DFT results

DFT-r2SCAN run on barium monoferrite (BaFe2S4) (space group I4/m), +1.6% biaxial strain in the (001) plane finished: strain normal to the (001) plane = -0.318 %